Computed values

Calculations on Ti impurity at the Σ7 (21-30)[0001] symmetric tilt grain boundary in hexagonal close-packed Ru (X_Ru substitutional at the GB, distance to GB plane 0.8 Å, one X atom per 0.61 nm²) with r2SCAN (remark: this method missed its lab check) yield a segregation energy from a substitutional site in bulk Ru (negative if bound) of -0.42 eV.
Calculations on hexagonal dinickel silicide (structure optimized with r2SCAN) with LAK + Boltzmann transport with a constant mean free path (remark: not checked against measurements; the lattice has imaginary phonons at 295 K in one or more functionals) yield a transverse orbital magnetoresistance Δρ/ρ (averaged over three axes, with field times mean free path at 100 T nm) of 0.72 %, a transverse orbital magnetoresistance Δρ/ρ (averaged over three axes, with field times mean free path at 1000 T nm) of 19 %, a longitudinal orbital magnetoresistance Δρ/ρ (averaged over three axes, with field times mean free path at 100 T nm) of 0.33 % and a longitudinal orbital magnetoresistance Δρ/ρ (averaged over three axes, with field times mean free path at 1000 T nm) of 8.5 %.
Calculations on gaseous AlCl(NMe2) (name: chloro(dimethylamido)aluminium) with ωB97M-V//ωB97X-D3(BJ) yield a Al 3s share of the orbital emptied by vertical ionization of 43 %, a Al 3p share of the orbital emptied by vertical ionization of 28 %, a Cl 3p share of the orbital emptied by vertical ionization of 12 %, a N 2p share of the orbital emptied by vertical ionization of 5 %, a share of the orbital emptied by vertical ionization that lies outside the free atoms' occupied shells of 6 % and a root-mean-square radius of the orbital emptied by vertical ionization of 1.8 Å.
With r²SCAN on HSE06 geometries, we obtain for a C-on-N substitution next to interstitial O in beta-silicon nitride (charge +2, spin 1/2, on the N site with 3 Si at a mean 1.73 Å, about C1 symmetry, nucleus: Si with 4 N at 1.71 to 1.94 Å, 2.79 Å from the atom with the most spin) a net spin on the atom (in its Voronoi cell) of 0.026 electrons.
With HSE06, we obtain for free-standing 2H-MoTe₂ monolayer containing Ti_Mo beside V_Te (remark: the spin is unsure; may be a broken-symmetry spin state; such sites, shapes and spins missed their lab check) a net spin moment (charge -1) of 1 μB and a net spin moment (charge -2) of 0.0 μB.
Calculations on a C atom (bonded to 3 H and Al, and to Mo of the surface) of intact adsorbed AlMe3 on Mo(110) surface with a 1/2 ML (2×1) oxygen overlayer in threefold sites (at a coverage of 0.89/nm²) with PBEsol ΔSCF on r²SCAN+rVV10 geometries (remark: its lab check passed, but had no case like this; at best metastable, as a reacted form is lower) yield a core-level C 1s binding energy (from the Fermi level, calibrated to one measured line) of 283.44 eV.
Calculations on the aqueous oxidation of the Ge-Si bond of Ge(GeH3)(SiH3)(OH)-SiH3 (a cluster model of SiGe) by H2O2 (3 further explicit waters, etchant at 1 mol/L, an alternative to the lowest path found, multistep oxidation) with LC-ωPBE-D3(BJ)/SMD//B3LYP-D4 (remark: this method missed its lab check; rough, as a constrained structure stands in for a saddle; ωB97M-V's barriers for Ge and SiGe are far above those from measured etch rates) yield a Gibbs energy barrier at 25 °C (largest rise from the reactants or any minimum reached first) of 115.6 kJ/mol.
Calculations on gaseous Ir(Me-amd)(cod) (name: (1,5-cyclooctadiene)(N,N'-dimethylacetamidinato)iridium) with PBE0-D3(BJ)//ωB97X-D3(BJ) (remark: not checked against measurements; more diffuse functions might bind the anion more; the ion is at best metastable; a dipole-bound anion wouldn't show in this basis) yield an adiabatic electron affinity of -0.22 eV.
With HSE06 ΔSCF on r²SCAN+rVV10 geometries, we obtain for a surface Si atom (bonded to 3 Si, and to N of the adsorbate; 0.4 Å below the adsorbate-free surface's top heavy atom; one of 3 alike) beside reacted Sn(NMe2)4 (split into C6H18N3Sn (on Si) and C2H6N (on Si)) on unpassivated silicon (100) in the p(2×2) tilted-dimer structure (at a coverage of 0.85/nm²) (remark: its lab check passed, but had no case like this; other products may be lower) a core-level Si 2p3/2 binding energy (from the vacuum level of the adsorbate-free surface, calibrated to one measured line) of 104.94 eV and a core-level Si 2p3/2 binding-energy shift (relative to the substrate's own line) of 0.65 eV.
Calculations on Au–S bond cleavage on electron attachment to gas-phase AuS giving S⁻ and neutral Au with r²SCAN-D4//ωB97X-D3(BJ) (remark: not checked against measurements; includes a large, rough spin-orbit shift) yield a thermochemical threshold energy at 0 K of 0.91 eV.
Calculations on Al(C₂H₅)Cl adsorbed on the (110) facet of Al₃Ti with Al as the terminating layer with rev-vdW-DF2 yield a Al-Cl bond length within the adsorbate of 2.41 Å.
With RPBE//rev-vdW-DF2, we obtain for the reaction Rh(CH3C(CH2)CH3)F5* → RhF5* + CH3C(CH2)CH3* on Al/Rh-terminated RhAl(110) (remark: this method puts whole depositions too far uphill) a reaction energy (each species adsorbed separately) of -0.62 eV.
Calculations on Pca2_1 Hf₀.₅Zr₀.₅O₂:(Gd,Ge) with 12.5% Gd and 6.25% Ge on the cation sublattice and 3.12% charge-compensating V_O on the O sublattice (σ = 0, Hf₁₃Zr₁₃Gd₄Ge₂O₆₂ SQS (one configuration), monodomain, direction 1 = longest axis, direction 3 = +P defined from the fluorite structure) with r²SCAN+rVV10 (remark: not checked against measurements) yield a piezoelectric constant d33 of -1.7 pm/V, a piezoelectric constant d31 of 1.3 pm/V, a piezoelectric constant d32 of -1.8 pm/V, a piezoelectric constant d15 of 5.9 pm/V, a piezoelectric constant d24 of 16.7 pm/V and a piezoelectric constant d33,f of a clamped film (along c) of -1.92 pm/V.
With HSE06, we obtain for a Zr-on-Si substitution next to a vacant Si site in α-quartz silica (charge -1, spin 1/2, about C1 symmetry, nucleus: Zr with 6 O at 1.96 to 2.42 Å, part of the defect, 2.42 Å from the atom with the most spin) (remark: the isotropic part is numerically unsure by about 3 MHz; the isotropic part lacks core polarization) a principal ⁹¹Zr hyperfine value (smallest in size) of 3.29 MHz, a principal ⁹¹Zr hyperfine value (middle in size) of 3.54 MHz and a principal ⁹¹Zr hyperfine value (largest in size) of 4.35 MHz.
With r2SCAN, we obtain for an O atom (bonded to 3 Ga; 3.31 Å from the defect) at an O vacancy holding one H (charge +1; as H on metal; the missing O was bonded to 2 Ga and 1 Zn; nearest metals Ga at 1.7 Å, Zn at 1.9 Å, Ga at 2.1 Å, Ga at 2.9 Å and In at 3.5 Å) in amorphous 1:3:2 indium-gallium-zinc oxide (remark: not checked against measurements; a learned potential made the glass; without the cell's charged background, about 0.2 eV higher per unit of positive charge; with the core hole its sign may differ) an initial-state O 1s binding-energy shift (relative to its element's mean in the defect-free film) of 0.51 eV and an initial-state O 1s binding-energy shift (relative to the same atom without the defect) of 0.02 eV.
With r2SCAN, we obtain for wz-Zn₀.₆₇Mg₀.₃₃O with La and compensating vacancies on 8.33% and 4.17% of the cation lattice sites, respectively (σ = 0, single SQS configuration, Zn₂₆Mg₁₆La₄O₄₈) (remark: not checked against measurements) a static permittivity perpendicular to c (at fixed strain) of 10.88 and a static permittivity along c (at fixed strain) of 11.97.
With r2SCAN, we obtain for a Ga atom (bonded to 5 O; 3.37 Å from the defect) at an O vacancy holding two H (charge 0; as two H on metals; the missing O was bonded to 3 Ga; nearest metals Ga at 1.7 Å, Ga at 1.9 Å, Ga at 2.1 Å, Ga at 2.9 Å and Ga at 3.2 Å) in amorphous Ga₂O₃ (remark: such values missed their lab check; a learned potential made the glass) a quadrupole coupling C_Q of ⁷¹Ga of 23.7 MHz and a field-gradient asymmetry η of 0.42.
Calculations on the gas-phase dissociative electron attachment e⁻ + GeCl2(OEt) → GeCl(OEt) + Cl⁻ with ωB97M-V//ωB97X-D3(BJ) (remark: not checked against measurements) yield a thermochemical threshold energy at 0 K of -1.79 eV.
With LAK + Landauer transport, we obtain for interstitial O atom at the asymmetric Σ75 interface joining (3 -4 0) and (2 -11 10) faces of fcc Rh grains, 52.2° misorientation (number 52 of 164 candidate sites, most stable first, ranked by a machine-learned force field, solute areal density 0.92 nm⁻²) (remark: the same calculation in r2SCAN missed its lab check on pure metals' clean boundaries; the solute changed the boundary's structure) a specific resistance added to the clean boundary's of 0.005 fΩ m², a specific resistance of 0.408 fΩ m², a mean electron reflection probability (incident from the (3 -4 0) grain) of 49.1 %, a mean electron reflection probability (incident from the (2 -11 10) grain) of 48.6 % and a Landauer conductance per area of 1.198 ×10¹⁵ S/m².
Calculations on the (211) twin boundary in rutile TiO2 with r2SCAN (remark: not checked against measurements; may depend on the cell's size) yield a grain boundary energy of 0.652 J/m² and an excess volume per area of -0.02 Å.
With PBEsol on HSE06 geometries, we obtain for a N interstitial in w-aluminum nitride (charge +1, spin 1, about Cs symmetry, nucleus: Al with 4 N at 1.84 to 1.89 Å, 1.89 Å from the atom with the most spin, mean of 2 alike) a quadrupole coupling eQVzz/h of ²⁷Al of 12.5 MHz and a net spin on the atom (in its Voronoi cell) of 0.031 electrons.
With ωB97M-V//ωB97X-D3(BJ), we obtain for gaseous C2H3 (name: vinyl radical) a C 2p share of the extra electron's orbital in the relaxed anion of 69 %, a C 2s share of the extra electron's orbital in the relaxed anion of 16 %, a H 1s share of the extra electron's orbital in the relaxed anion of 11 % and a root-mean-square radius of the extra electron's orbital in the relaxed anion of 1.5 Å.
With ωB97M-V//ωB97X-D3(BJ), we obtain for the gas-phase unimolecular decomposition of the NiOF cation to NiO + F⁺ (remark: not checked against measurements; the double hybrid and the other functionals disagree; unsure, as CCSD(T) disagrees; a ground state's spin is unsure) a dissociation energy at 0 K of 10.48 eV.
With HSE06, we obtain for Si on Ti's site in tetragonal PbTiO3 (P4mm) a distance from the Si atom to its nearest neighbour, O (charge 0) of 1.63 Å and a displacement of the Si atom from the lattice site (charge 0) of 0.05 Å.
With r2SCAN, we obtain for oxygen interstitial in melt-quenched amorphous InGaZnO₄ (3 K/ps) (at a site where it rests at charge 0 as a peroxide ion, with O bonded to Ga at 1.89 Å, Zn at 2.01 Å, Ga at 2.27 Å, and O bonded to Ga at 1.96 Å, Zn at 2.26 Å) (remark: a learned potential made the glass; not checked against measurements, and a related check on crystals missed; the RPA puts such levels lower in energy; one site in one model) a transition level below conduction band (0/-2) of 0.78 eV.
Calculations on the aqueous conversion of [Mn(H3SiO4)(H2O)5]⁺ (octahedral, sextet, ligand bound by 1 O, protonated at O ×3) to [Mn(H3SiO4)(H2O)4]⁺ (trigonal bipyramidal, sextet, ligand bound by 1 O, protonated at O ×3) (balanced by liquid water; ligand, in any protonation state: silicate) with ωB97M-V/SMD//B3LYP-D4 with no outer waters (remark: not checked against measurements) yield a standard Gibbs energy change at 25 °C of 5.8 kJ/mol.
With HSE06, we obtain for an O vacancy near the interface of SiO₂-on-Si(001) (structure model 2) (site in the amorphous SiO₂ film, 0.2 Å off interface 1, CN = 2 (Si)) (remark: one site in one model) a net spin moment (charge state 0) of 0.00 μB and a shortest distance across the vacancy, Si-Si (charge state 0) of 2.56 Å.
Calculations on N-decorated O vacancy near the interface of amorphous HfO₂ on amorphous InGaZn₄O₇ (2.7 Å from interface 1 on the amorphous InGaZn₄O₇ side) with HSE06 (remark: one site in one model) yield a net spin moment (charge state +1) of 0.00 μB, a length of the N atom's shortest bond, to O (charge state +1) of 1.495 Å and an intrinsic atomic orbital (IAO) charge of the N atom (charge state +1) of -0.87 e.
With PBE0-D3(BJ)//ωB97X-D3(BJ), we obtain for dissociative electron capture by gaseous WO₂Br to give WOBr⁻ and atomic oxygen (remark: not checked against measurements; a ground state's spin is unsure) a thermochemical threshold energy at 0 K of 5.25 eV.
Calculations on one Fe atom on a substrate-free 1T-HfS₂ single layer with an isolated S vacancy in the upper atomic plane of S (deposited from above, final relaxed position) with r²SCAN+rVV10 (remark: this method missed its lab check) yield a height above the sheet's mid-plane of 1.84 Å.
Calculations on CoBe₁₂ (I4/mmm, no. 139) (structure optimized with r2SCAN) with LAK yield a ballistic conductance per area (across the (001) plane) of 0.370 ×10¹⁵ S/m², a ballistic conductance per area (across the (100) plane) of 0.357 ×10¹⁵ S/m², a ballistic conductance per area (across the (110) plane) of 0.350 ×10¹⁵ S/m², a ballistic conductance per area (across the (101) plane) of 0.383 ×10¹⁵ S/m² and a ballistic conductance per area (across the (111) plane) of 0.387 ×10¹⁵ S/m².
Calculations on GaS monolayer, free-standing, with one top-side S point vacancy and one Fe atom (relaxed adsorption geometry, approach from above, periodic sheet of 63 atoms) with HSE06+rVV10 on r²SCAN+rVV10 geometries yield a highest filled level relative to the vacuum (on the atom's side) of -5.78 eV and a lowest empty level relative to the vacuum (on the atom's side) of -3.72 eV.